Relaxed structures from a DFT study of interstitial H near the interface of amorphous SiO2 on monolayer MoS2

They can include metastable forms and reference structures, such as a clean host or a free molecule. Learned potentials proposed many of the starting structures, and made any amorphous part.

A periodic cell (H17Mo32O172S64Si82, charge +1), relaxed in HSE06+D3(BJ):
367
Lattice="12.6898 10.9897 0 -12.6898 10.9897 0 0 0 22.2049" pbc="T T T"
S -0.805 2.855 1.52
S 2.361 2.861 1.524
S -5.566 5.595 1.525
S -2.385 5.599 1.527
S 0.78 5.605 1.526
S 3.947 5.596 1.525
S -0.816 8.346 1.531
S 5.536 8.346 1.518
S -7.153 8.35 1.526
S -3.975 8.357 1.524
S 8.715 8.354 1.518
S -11.913 11.098 1.529
S -8.745 11.101 1.525
S -5.572 11.099 1.521
S -2.395 11.093 1.52
S 0.771 11.097 1.52
S 3.943 11.101 1.51
S 7.12 11.099 1.511
S 10.298 11.091 1.516
S -7.152 13.845 1.523
S -3.979 13.841 1.52
S -0.809 13.847 1.514
S 5.54 13.848 1.514
S 8.714 13.841 1.517
S 2.359 13.854 1.514
S -5.568 16.582 1.526
S -2.387 16.59 1.525
S 0.78 16.6 1.523
S 3.948 16.591 1.524
S -0.815 19.335 1.53
S 2.369 8.346 1.551
S 2.373 19.34 1.561
Mo 7.132 7.432 3.048
Mo 5.531 10.188 3.048
Mo 8.703 10.177 3.05
Mo 3.949 12.934 3.044
Mo 0.779 1.94 3.062
Mo -3.975 4.679 3.057
Mo -0.806 4.688 3.059
Mo 2.364 4.688 3.067
Mo -5.557 7.432 3.052
Mo -2.398 7.432 3.063
Mo 0.771 7.432 3.068
Mo 3.954 7.425 3.061
Mo -10.326 10.192 3.073
Mo -7.157 10.188 3.061
Mo -3.987 10.179 3.057
Mo -0.81 10.18 3.063
Mo 2.362 10.193 3.058
Mo -8.74 12.933 3.058
Mo -5.566 12.929 3.06
Mo -2.394 12.928 3.055
Mo 0.778 12.93 3.052
Mo 7.124 12.928 3.052
Mo 10.296 12.924 3.055
Mo -7.156 15.673 3.062
Mo -3.975 15.67 3.058
Mo -0.806 15.68 3.054
Mo 2.363 15.678 3.062
Mo 5.534 15.673 3.058
Mo -2.399 18.421 3.061
Mo 0.772 18.422 3.07
Mo 3.956 18.414 3.068
Mo -0.81 21.168 3.062
S -0.807 2.86 4.581
S 2.365 2.854 4.601
S -5.562 5.598 4.591
S -2.397 5.596 4.594
S 0.773 5.602 4.606
S 3.953 5.599 4.603
S -7.14 8.342 4.58
S -3.986 8.348 4.594
S -0.814 8.349 4.604
S 5.547 8.346 4.571
S 8.703 8.349 4.592
S 2.366 8.355 4.596
S -11.918 11.102 4.606
S -8.74 11.114 4.597
S -5.569 11.1 4.598
S -2.407 11.092 4.582
S 0.777 11.104 4.597
S 3.947 11.116 4.58
S 7.118 11.098 4.588
S 10.28 11.086 4.578
S -7.152 13.844 4.599
S -3.975 13.841 4.598
S 2.366 13.841 4.591
S 5.535 13.84 4.59
S 8.712 13.837 4.594
S -0.803 13.854 4.574
S -5.561 16.592 4.591
S -2.395 16.587 4.593
S 0.773 16.589 4.603
S 3.953 16.583 4.602
S -0.816 19.338 4.604
S 2.365 19.34 4.604
H 4.893 9.019 6.641
H -7.815 8.91 6.686
O -1.308 12.294 7.099
O 11.072 12.387 7.11
H -0.92 6.652 7.153
O 4.647 9.723 7.249
H -0.832 17.632 7.232
O -8.103 9.585 7.307
H -2.013 11.686 7.325
H 10.829 11.518 7.435
O -1.703 3.963 7.704
H -2.471 8.327 7.689
O -3.038 9.112 7.701
O -1.658 14.912 7.682
H -2.443 19.28 7.721
O -1.625 6.637 7.806
O 9.713 9.098 7.768
O -1.601 17.589 7.804
O 0.621 2.695 7.916
Si -1.009 2.546 8.048
O -5.525 9.833 7.987
O 7.21 9.818 8.017
Si -0.899 13.53 8.039
O 0.727 13.732 7.951
Si -7.066 10.084 8.427
Si 5.667 10.083 8.434
Si -1.816 16.207 8.647
Si -1.831 5.263 8.654
Si 8.428 9.033 8.74
Si -4.288 9.085 8.713
O -7.398 11.634 8.726
O 5.373 11.616 8.852
O -9.6 13.099 8.869
O 3.169 13.103 8.954
O 8.039 7.516 9.126
Si 1.537 2.294 9.2
O -4.67 7.571 9.155
O -3.317 16.259 9.232
O -3.323 5.323 9.28
Si 1.605 13.295 9.251
O -6.05 5.406 9.537
Si -8.139 12.808 9.524
O -7.216 14.117 9.46
O 5.573 14.108 9.529
O -6.029 16.341 9.499
O -1.3 2.208 9.627
Si 4.626 12.809 9.607
O -1.249 13.184 9.603
O 5.433 9.141 9.723
O 0.913 0.878 9.755
O -0.703 5.131 9.806
Si -4.635 6.121 9.8
O -7.221 9.247 9.797
O 0.966 11.869 9.766
O -0.673 16.07 9.781
Si -4.615 17.054 9.797
O 8.728 9.784 10.141
O -3.952 9.856 10.085
O 4.102 5.18 10.291
Si -7.133 15.484 10.302
Si 5.569 15.494 10.337
O 4.088 16.095 10.326
O 1.294 3.426 10.357
O -1.48 10.716 10.423
O 11.181 10.722 10.422
Si -0.512 12.01 10.442
O 1.339 14.41 10.415
Si -0.549 1.032 10.456
O 1.664 6.012 10.49
O 1.668 16.999 10.457
Si 0.59 4.833 10.716
Si 0.598 15.816 10.731
O 3.687 18.603 10.76
O 3.622 7.662 10.858
Si -8.161 8.927 11.045
Si 4.546 8.938 11.03
Si -2.986 10.692 11.032
Si 3.144 6.17 11.11
Si 9.689 10.653 11.054
O -3.55 12.215 11.145
O -8.296 12.517 11.107
Si 3.138 17.149 11.086
O 9.088 12.177 11.151
O 4.474 12.578 11.207
O -9.221 10.116 11.301
O 3.541 10.181 11.264
O -4.533 6.041 11.436
O -4.538 17.016 11.415
O -6.809 15.318 11.888
O 5.925 15.376 11.938
O -0.25 1.427 11.998
O -0.217 12.397 11.99
O -2.105 16.943 12.011
O -2.105 6.021 12.083
Si -8.946 11.471 12.141
O -3.45 3.622 12.2
Si 3.788 11.488 12.176
O -3.501 14.624 12.225
O 0.173 4.932 12.306
Si -3.462 5.23 12.285
O -7.188 8.758 12.336
O 5.56 8.812 12.291
O 0.198 15.95 12.311
O -5.672 13.116 12.446
Si -4.052 13.113 12.396
Si 8.672 13.089 12.408
Si -3.513 16.247 12.384
O -2.985 10.047 12.525
O 0.805 10.024 12.545
O 0.756 21.027 12.525
O 9.733 10.054 12.563
O 7.064 13.185 12.554
O 3.111 5.881 12.713
O -10.328 12.097 12.68
O 2.395 12.101 12.7
O 3.109 16.897 12.694
O -0.114 7.564 12.843
O -0.146 18.568 12.767
Si -11.852 11.619 12.892
Si 0.868 11.616 12.892
Si -0.786 17.095 12.921
Si -0.74 6.097 12.953
Si -6.602 14.271 13.09
Si 6.101 14.326 13.132
O -7.918 11.055 13.326
O 4.782 11.046 13.379
Si 0.758 8.742 13.516
Si -6.901 9.812 13.535
Si 5.83 9.814 13.534
Si 0.706 19.727 13.479
O -5.383 10.322 13.55
O 7.33 10.387 13.556
O 2.257 8.169 13.746
O -3.587 12.282 13.73
O 9.163 12.3 13.744
O -7.998 13.754 13.738
O 2.216 19.169 13.719
Si -3.825 10.668 13.775
Si 8.896 10.677 13.811
O 4.757 13.792 13.825
O -3.823 5.457 13.938
O -3.793 16.571 13.93
Si 2.8 6.676 14.085
Si 2.772 17.687 14.063
H -4.679 4.907 14.214
O 0.427 0.847 14.427
O 0.453 11.839 14.426
O -5.791 14.889 14.357
O 6.925 15.038 14.43
O -1.283 5.895 14.477
O -1.261 16.963 14.466
O 5.605 9.008 14.898
O -7.158 9.061 14.929
O 0.115 9.256 14.92
O 4.151 17.782 14.92
O 0.077 20.241 14.893
O 1.614 5.968 14.962
O 4.165 6.776 14.954
O 1.612 16.969 14.958
O -3.305 10.015 15.143
Si -2.762 17.015 15.085
Si -2.728 5.999 15.153
O 9.382 10.06 15.195
Si -8.587 13.822 15.249
O 2.843 3.809 15.26
Si 4.084 13.839 15.306
O 2.843 14.821 15.275
O -3.363 7.417 15.498
O -3.339 18.449 15.544
Si 0.299 10.726 15.585
Si 0.305 21.695 15.576
Si -7.868 7.939 15.835
Si 4.863 7.933 15.838
O -9.065 12.376 15.769
O 3.625 12.392 15.817
Si 1.835 4.775 16.046
Si -5.894 14.655 15.956
Si 1.81 15.786 16.048
Si 6.769 14.679 16.061
O -2.785 4.936 16.339
Si -3.431 8.868 16.255
Si 9.263 8.88 16.288
O -7.465 14.414 16.26
O 5.211 14.445 16.315
O -2.741 15.984 16.323
O -11.006 10.687 16.403
O -5.07 13.328 16.416
O 7.623 13.357 16.426
O 0.535 3.903 16.513
O 1.65 10.731 16.458
O -0.93 11.176 16.48
O 11.81 11.173 16.523
O 0.527 14.889 16.502
O -9.008 8.655 16.721
O 3.727 8.717 16.68
O -5.287 15.886 16.821
O -5.291 4.922 16.894
O -6.743 7.361 16.867
O 5.953 7.372 16.909
Si -9.978 11.794 16.963
Si 2.696 11.819 17.014
O -4.82 9.087 17.067
O 7.87 9.121 17.104
O -2.161 8.842 17.226
O -2.162 19.895 17.267
O 2.471 5.387 17.405
O 2.44 16.391 17.413
Si -3.81 15.88 17.532
Si -3.811 4.867 17.607
O -3.074 12.075 17.583
O 9.642 12.086 17.554
O 1.903 1.988 17.7
O 1.916 13.025 17.741
Si -1.521 11.787 17.845
Si 8.393 13.035 17.843
Si -4.305 13.072 17.833
Si 0.643 2.995 17.882
Si -6.005 8.361 17.932
Si 11.193 11.787 17.868
Si 0.62 14.003 17.883
Si 6.694 8.38 17.963
O -9.03 11.023 18.012
Si -8.82 9.423 18.136
Si 3.879 9.433 18.126
O 3.641 11.035 18.053
O -0.696 2.164 18.218
O -0.696 13.135 18.201
O -3.693 14.49 18.34
O -3.723 3.469 18.389
O -3.442 6.093 18.539
O -7.226 9.272 18.527
O 5.465 9.301 18.541
O -3.506 17.106 18.505
O -0.008 8.463 18.685
Si -1.518 9.041 18.702
O -0.008 19.493 18.72
Si -1.527 20.053 18.742
H 6.86 11.669 18.796
H -5.918 11.812 18.782
O 7.37 12.466 18.943
Si 2.122 5.207 18.996
O -1.424 10.641 18.993
O 11.251 10.668 19.042
O -5.315 12.531 18.968
Si 2.083 16.209 19.003
O 1.011 4.011 19.084
O -9.95 8.831 19.116
O 2.741 8.793 19.067
O 0.95 15.034 19.084
O -5.25 7.753 19.22
O 7.434 7.795 19.268
H 3.947 4.083 19.65
O 1.512 6.556 19.599
Si 1.325 8.156 19.577
O 1.516 17.574 19.605
Si 1.321 19.174 19.607
Si -3.781 7.209 19.672
O -2.566 8.285 19.692
Si -3.788 18.191 19.669
O -2.565 19.266 19.716
O 3.453 4.877 19.846
H 3.748 14.943 19.807
O 3.403 15.834 19.854
O 0.964 8.768 21.017
O -3.861 6.575 21.138
O -3.851 17.538 21.131
O 0.96 19.764 21.055
H -4.65 17.1 21.429
H -4.676 6.193 21.469
H 1.602 8.682 21.733
H 1.609 19.681 21.763

A periodic cell (H17Mo32O172S64Si82, net moment 1 μB), relaxed in HSE06+D3(BJ):
367
Lattice="12.6898 10.9897 0 -12.6898 10.9897 0 0 0 22.2049" pbc="T T T"
S -0.784 2.804 1.523
S 2.385 2.81 1.526
S -5.544 5.542 1.532
S -2.365 5.548 1.53
S 3.972 5.548 1.533
S 0.804 5.556 1.531
S -7.129 8.297 1.53
S -3.952 8.304 1.529
S -0.792 8.293 1.537
S 5.56 8.297 1.531
S 8.737 8.304 1.529
S -11.892 11.046 1.531
S -8.721 11.048 1.526
S -5.547 11.046 1.525
S -2.371 11.039 1.524
S 0.799 11.046 1.531
S 3.969 11.048 1.527
S 7.142 11.046 1.526
S 10.319 11.039 1.524
S -7.128 13.795 1.527
S -3.954 13.788 1.525
S -0.784 13.793 1.522
S 2.385 13.8 1.526
S 5.562 13.794 1.527
S 8.736 13.788 1.526
S -5.544 16.532 1.533
S -2.365 16.538 1.529
S 0.804 16.545 1.529
S 3.972 16.537 1.532
S -0.793 19.283 1.536
S 2.396 8.297 1.563
S 2.396 19.287 1.562
Mo 0.802 1.889 3.063
Mo -3.951 4.628 3.064
Mo -0.783 4.637 3.062
Mo 2.387 4.636 3.071
Mo -5.534 7.38 3.058
Mo -2.375 7.38 3.068
Mo 0.795 7.38 3.075
Mo 3.979 7.373 3.073
Mo 7.155 7.38 3.059
Mo -10.303 10.14 3.073
Mo -7.134 10.135 3.063
Mo -3.963 10.126 3.062
Mo -0.787 10.127 3.068
Mo 2.386 10.14 3.074
Mo 5.556 10.135 3.065
Mo 8.727 10.126 3.062
Mo -8.717 12.882 3.059
Mo -5.542 12.876 3.064
Mo -2.37 12.873 3.062
Mo 0.802 12.878 3.063
Mo 3.973 12.882 3.059
Mo 7.148 12.877 3.064
Mo 10.319 12.873 3.062
Mo -7.132 15.621 3.068
Mo -3.952 15.617 3.064
Mo -0.784 15.627 3.061
Mo 2.387 15.626 3.07
Mo 5.558 15.621 3.067
Mo -2.375 18.369 3.068
Mo 0.795 18.37 3.074
Mo 3.979 18.363 3.072
Mo -0.787 21.117 3.068
S -0.782 2.811 4.583
S 2.388 2.801 4.603
S -5.537 5.547 4.599
S -2.373 5.545 4.599
S 0.796 5.548 4.61
S 3.976 5.544 4.611
S -7.117 8.291 4.585
S -3.962 8.296 4.601
S -0.791 8.297 4.609
S 2.388 8.3 4.608
S 5.572 8.292 4.587
S 8.728 8.296 4.602
S -5.546 11.047 4.601
S -2.383 11.036 4.588
S 7.144 11.047 4.602
S 10.307 11.036 4.588
S -11.893 11.051 4.608
S -8.718 11.063 4.597
S 0.796 11.052 4.608
S 3.972 11.063 4.598
S -7.129 13.789 4.603
S -3.952 13.787 4.603
S -0.781 13.801 4.582
S 2.388 13.791 4.603
S 5.56 13.79 4.603
S 8.738 13.787 4.603
S -5.537 16.537 4.599
S -2.372 16.534 4.599
S 0.796 16.538 4.609
S 3.976 16.534 4.609
S -0.791 19.286 4.609
S 2.388 19.29 4.607
H -7.783 8.88 6.719
H 4.891 8.877 6.723
O -1.535 1.378 7.102
O -1.548 12.379 7.098
H -0.825 6.7 7.266
O -8.065 9.599 7.29
O 4.609 9.592 7.298
H -0.828 17.702 7.263
H -1.906 11.567 7.46
H 10.788 11.559 7.462
O -1.702 3.962 7.684
H -2.473 8.304 7.718
O 9.668 9.114 7.738
O -1.7 14.962 7.679
H -2.481 19.3 7.707
O -1.623 6.638 7.795
O -3.012 9.109 7.751
O -1.626 17.638 7.791
O 0.644 2.729 7.922
O 0.641 13.72 7.912
Si -0.986 2.56 8.043
O -5.5 9.849 8.007
O 7.177 9.843 7.999
Si -0.989 13.558 8.037
Si -7.045 10.096 8.431
Si 5.634 10.092 8.432
Si -1.842 5.26 8.646
Si -1.839 16.26 8.642
Si -4.283 9.07 8.743
Si 8.399 9.072 8.733
O -7.394 11.644 8.723
O 5.289 11.641 8.723
O -9.588 13.12 8.884
O 3.101 13.124 8.871
O -4.687 7.559 9.146
O 8.001 7.56 9.138
Si 1.547 2.318 9.214
O -3.341 5.322 9.231
Si 1.546 13.313 9.204
O -3.337 16.317 9.23
O -6.049 5.383 9.504
Si -8.125 12.819 9.53
Si 4.56 12.821 9.525
O -7.188 14.12 9.464
O 5.503 14.118 9.458
O -6.046 16.371 9.506
O -1.293 2.218 9.615
O -1.294 13.216 9.61
O 0.919 11.894 9.748
O 0.919 0.896 9.752
O -0.692 5.122 9.769
Si -4.641 6.105 9.809
O -7.217 9.254 9.793
O 5.468 9.257 9.8
O -0.686 16.125 9.763
Si -4.64 17.097 9.806
O -3.96 9.833 10.126
O 8.723 9.838 10.114
O 4.082 5.151 10.275
Si -7.139 15.492 10.304
Si 5.55 15.489 10.3
O 4.078 16.131 10.275
O 1.299 3.441 10.374
O 1.659 6.027 10.44
O -1.504 10.743 10.419
O 11.184 10.735 10.417
Si -0.547 12.044 10.448
O 1.303 14.439 10.361
O 1.663 17.025 10.449
Si -0.547 1.045 10.451
Si 0.583 4.854 10.713
O 3.654 7.649 10.747
Si 0.586 15.849 10.708
O 3.676 18.63 10.757
Si -8.156 8.942 11.044
Si 4.518 8.945 11.043
Si 9.684 10.694 11.046
Si 3.135 6.18 11.062
Si -3.001 10.698 11.053
O -3.577 12.22 11.144
O 9.112 12.218 11.141
O -8.276 12.531 11.114
O 4.399 12.539 11.109
Si 3.142 17.166 11.069
O -9.211 10.138 11.292
O 3.468 10.146 11.289
O -4.554 6.051 11.425
O -4.552 17.048 11.422
O -6.818 15.34 11.892
O 5.872 15.338 11.887
O -0.243 1.435 11.993
O -2.119 5.965 12.008
O -0.244 12.44 11.988
O -2.116 16.961 12.008
Si -8.936 11.485 12.143
Si 3.745 11.492 12.141
O -3.528 3.649 12.205
O -3.52 14.644 12.201
O 0.187 4.985 12.295
O -7.185 8.777 12.333
O 5.479 8.77 12.338
O 0.186 15.965 12.29
Si -3.526 5.27 12.383
O -5.687 13.136 12.442
Si -4.067 13.132 12.39
O 6.996 13.13 12.435
Si 8.616 13.125 12.387
Si -3.524 16.265 12.379
O 0.759 10.059 12.519
O 9.709 10.073 12.546
O 0.764 21.036 12.522
O -2.97 10.084 12.556
O 3.108 5.929 12.67
O -0.158 7.604 12.749
O -10.321 12.112 12.671
O 2.364 12.119 12.679
O 3.115 16.912 12.677
O -0.152 18.582 12.766
Si -0.795 6.13 12.91
Si -11.844 11.629 12.884
Si 0.838 11.641 12.885
Si -0.792 17.108 12.914
Si -6.613 14.288 13.092
Si 6.075 14.286 13.086
O -7.919 11.064 13.333
O 4.767 11.069 13.326
Si 0.7 8.757 13.468
Si -6.893 9.823 13.537
Si 5.782 9.821 13.536
O 7.299 10.336 13.537
O -5.381 10.353 13.544
Si 0.708 19.738 13.476
O 2.205 8.19 13.709
O -3.598 12.322 13.731
O 9.076 12.306 13.726
O -8.005 13.766 13.741
O 4.684 13.768 13.738
O 2.215 19.175 13.713
Si -3.827 10.704 13.797
Si 8.852 10.689 13.788
O -3.795 5.584 13.932
O -3.798 16.575 13.928
Si 2.774 6.708 14.046
Si 2.782 17.694 14.051
O 0.444 0.855 14.421
O 0.424 11.856 14.419
O -5.8 14.903 14.36
O 6.893 14.9 14.351
H -1.452 2.999 14.528
O -1.265 6.012 14.458
O -1.265 16.967 14.458
O 1.614 5.979 14.933
O 4.144 6.812 14.912
O -7.142 9.07 14.929
O 5.528 9.08 14.933
O 0.069 9.271 14.883
O 1.618 16.967 14.936
O 4.152 17.8 14.918
O 0.079 20.254 14.891
Si -2.766 6.052 15.08
Si -2.765 17.023 15.08
O -3.327 10.087 15.183
O 9.359 10.069 15.171
O 2.847 3.826 15.263
Si -8.594 13.83 15.253
Si 4.1 13.832 15.252
O 2.847 14.813 15.266
O -3.352 7.484 15.53
O -3.339 18.456 15.539
Si 0.292 10.726 15.567
Si 0.297 21.71 15.573
Si -7.857 7.949 15.835
Si 4.823 7.948 15.834
O -9.077 12.384 15.769
O 3.622 12.385 15.77
Si 6.799 14.664 15.95
Si 1.824 4.799 16.024
Si -5.896 14.661 15.958
Si 1.825 15.786 16.027
O -2.736 5.027 16.324
Si -3.441 8.907 16.273
Si 9.251 8.896 16.269
O -7.465 14.41 16.266
O 5.231 14.416 16.261
O -2.746 15.99 16.318
O -11.025 10.705 16.42
O 1.668 10.707 16.4
O -5.061 13.34 16.413
O 7.634 13.343 16.406
O 0.536 3.916 16.498
O -0.894 11.191 16.512
O 11.792 11.195 16.503
O 0.535 14.904 16.499
O -9.003 8.68 16.708
O 3.676 8.667 16.715
O -5.285 4.907 16.813
O -5.293 15.894 16.824
O -6.747 7.385 16.888
O 5.939 7.382 16.879
Si -9.991 11.811 16.968
Si 2.7 11.808 16.961
O -4.832 9.134 17.095
O 7.859 9.122 17.089
O -2.175 8.923 17.256
O -2.173 19.917 17.251
O 2.453 5.423 17.385
O 2.455 16.41 17.387
Si -3.809 4.907 17.526
Si -3.813 15.889 17.528
O -3.055 12.097 17.582
O 9.635 12.095 17.579
O 1.906 2.015 17.703
O 1.904 12.999 17.698
Si -4.295 13.08 17.829
Si 8.399 13.084 17.822
Si 0.638 3.018 17.87
Si -6.011 8.392 17.947
Si 6.677 8.384 17.94
Si -1.504 11.805 17.864
Si 11.186 11.805 17.858
Si 0.639 14.005 17.87
O -9.047 11.038 18.02
O 3.639 11.032 18.015
Si -8.83 9.437 18.129
Si 3.858 9.432 18.13
O -0.69 2.174 18.211
O -0.69 13.164 18.216
O -3.69 3.516 18.333
O -3.699 14.502 18.344
O -3.51 6.126 18.51
O -7.243 9.296 18.538
O 5.447 9.291 18.533
O -3.501 17.114 18.502
O -0.023 8.496 18.717
Si -1.536 9.077 18.728
O -0.024 19.482 18.715
Si -1.535 20.066 18.724
H -5.878 11.785 18.778
H 6.813 11.796 18.774
Si 2.111 5.235 18.974
O -1.423 10.677 19.034
O 11.27 10.677 19.028
O -5.306 12.532 18.96
O 7.385 12.542 18.955
Si 2.113 16.223 18.975
O 1.001 4.04 19.07
O -9.967 8.832 19.098
O 2.724 8.835 19.107
O 1.006 15.025 19.071
O 7.418 7.79 19.244
O -5.27 7.801 19.253
H 3.962 4.128 19.565
O 1.509 6.579 19.596
Si 1.311 8.179 19.597
H 3.965 15.119 19.572
O 1.509 17.567 19.596
Si 1.311 19.167 19.593
Si -3.8 7.222 19.66
O -2.58 8.299 19.706
Si -3.799 18.208 19.652
O -2.583 19.29 19.7
O 3.451 4.898 19.812
O 3.453 15.889 19.815
O 0.959 19.749 21.049
O -3.862 6.578 21.129
O 0.955 8.758 21.054
O -3.861 17.564 21.122
H -4.65 6.108 21.409
H -4.65 17.098 21.403
H 1.616 8.674 21.749
H 1.619 19.664 21.745
